Pt12Co2Ni [I4/m] by r²SCAN → volume 15 Å³/atom
Ta2Ru [Cmcm], neutral Ta-on-Ru antisite defect (Ta_Ru), 36-atom cell, Ru-rich by r²SCAN → formation energy 0.6 eV